r²SCAN gives LaAgTc2O6 (space group #51) a density of 7.37 g/cm³ and a cohesive energy of 5.62 eV/atom. r²SCAN+rVV10 predicts that BeIF (space group #14) has a density of 3.76 g/cm³, an energy above competing phases of 33 meV/atom and a cohesive energy of 4.13 eV/atom. r²SCAN predicts that YIrSn (space group #189) has a density of 10.49 g/cm³, an energy above competing phases of -75 meV/atom, a cohesive energy of 5.74 eV/atom and a states at Fermi level of 0.79 per eV per atom. r²SCAN+U predicts that CoF4 (space group P-1) has a density of 3.86 g/cm³ and an energy above competing phases of 70 meV/atom. GGA-PBE predicts that Sc2Mn (space group I4/mcm) has a density of 4.03 g/cm³, an energy above competing phases of 109 meV/atom, a cohesive energy of 4.00 eV/atom and a states at Fermi level of 1.25 per eV per atom. r²SCAN predicts that MgZnS2 (space group I-42d) has a density of 3.03 g/cm³, an energy above competing phases of 26 meV/atom and a cohesive energy of 3.58 eV/atom. r²SCAN gives Pa3Sb4 (space group #220) a density of 10.04 g/cm³, an energy above competing phases of -48 meV/atom, a cohesive energy of 4.85 eV/atom and a states at Fermi level of 1.42 per eV per atom. r²SCAN gives Be2InF7 (space group #12) a density of 2.70 g/cm³ and a cohesive energy of 4.80 eV/atom. r²SCAN+D4 predicts that NH4GeCl3 (space group R3m) has a density of 2.12 g/cm³ and an energy above competing phases of 15 meV/atom. r²SCAN+U gives Li2NiFe2O5 (space group #63) a density of 4.99 g/cm³ and an energy above competing phases of 44 meV/atom. Experimentally, Mg3NF3 (Pm-3m) has a density of 3.18 g/cm³ (cubic, X-ray density, powder X-ray diffraction). GGA-PBE gives Mg3NF3 (space group #221) a density of 3.09 g/cm³, an energy above competing phases of -8 meV/atom and a cohesive energy of 4.43 eV/atom. r²SCAN gives Y3Al (space group Pm-3m) a density of 4.43 g/cm³, an energy above competing phases of 64 meV/atom, a cohesive energy of 4.18 eV/atom and a states at Fermi level of 0.79 per eV per atom. optB86b-vdW gives PNH3I3 (space group #1) a density of 3.73 g/cm³. r²SCAN+D4 gives CN4S3 (space group #1) a density of 1.92 g/cm³ and an energy above competing phases of 575 meV/atom. r²SCAN+rVV10 gives KC9 (space group #166) a density of 1.96 g/cm³, an energy above competing phases of 15 meV/atom, a cohesive energy of 7.06 eV/atom and a states at Fermi level of 0.26 per eV per atom. r²SCAN predicts that Rb2NaGdCl6 (space group #87) has a density of 3.11 g/cm³, an energy above competing phases of 3 meV/atom and a cohesive energy of 3.85 eV/atom. r²SCAN predicts that AgAsF6 (space group R-3m) has a density of 4.60 g/cm³, an energy above competing phases of 42 meV/atom and a cohesive energy of 3.41 eV/atom. r²SCAN predicts that CsPb3O6 (space group #12) has a density of 6.37 g/cm³, an energy above competing phases of 27 meV/atom, a cohesive energy of 3.71 eV/atom and a states at Fermi level of 0.12 per eV per atom. r²SCAN+U gives iron(II) niobate (FeNb2O6) (space group #136) a density of 5.36 g/cm³. r²SCAN gives K3BaCu7S6 (space group #12) a density of 4.08 g/cm³, an energy above competing phases of -8 meV/atom and a cohesive energy of 3.79 eV/atom. r²SCAN gives U3ON2 (space group #139) (NSP calculation) a density of 14.86 g/cm³, a cohesive energy of 6.46 eV/atom and a states at Fermi level of 3.589 per eV per atom. r²SCAN predicts that LiYSiO4 (space group #82) has a density of 4.09 g/cm³, an energy above competing phases of 101 meV/atom and a cohesive energy of 6.27 eV/atom. r²SCAN+rVV10 gives RbTlBr3 (space group #2) a density of 5.36 g/cm³, an energy above competing phases of 91 meV/atom and a cohesive energy of 2.69 eV/atom. GGA-PBE gives NdCrB2S (space group #156) a density of 6.25 g/cm³ and a states at Fermi level of 0.12 per eV per atom. Experimentally, AlPO4 (rhombohedral) has a density of 2.56 g/cm³ (298 K). r²SCAN predicts that aluminum phosphate (AlPO4) (space group #111) has a density of 2.85 g/cm³, an energy above competing phases of 204 meV/atom and a cohesive energy of 5.71 eV/atom. r²SCAN+rVV10 predicts that CaHBO3 (space group P21) has a density of 2.63 g/cm³, an energy above competing phases of 9 meV/atom and a cohesive energy of 5.84 eV/atom. r²SCAN+U gives Na2Ni(SeO4)2·2H2O (space group P-1) a density of 3.51 g/cm³ and an energy above competing phases of -28 meV/atom. In the lab, Ba2EuSbO6 (Fm-3m) shows a density of 6.996 g/cm³. r²SCAN predicts that Ba2EuSbO6 (space group Fm-3m) has a density of 6.93 g/cm³, an energy above competing phases of -108 meV/atom and a cohesive energy of 5.33 eV/atom. GGA-PBE gives SbAsO3 (space group #14) a density of 3.89 g/cm³ and a cohesive energy of 4.23 eV/atom. GGA-PBE gives MgZrCl6 (space group #162) a density of 2.44 g/cm³ and a cohesive energy of 3.84 eV/atom. In experiments on MgC2 (P42/mnm), the density is 2.073 g/cm³ (X-ray). r²SCAN predicts that magnesium acetylide (MgC2) (space group #136) has a density of 2.10 g/cm³, an energy above competing phases of 310 meV/atom and a cohesive energy of 5.34 eV/atom. r²SCAN+U predicts that Tl2VF5 (space group #123) has a density of 6.08 g/cm³ and an energy above competing phases of 19 meV/atom.